Simulation summary

Within r2SCAN+rVV10, NF3·3HF (R-3) is found to have an incompressibility of 9 GPa.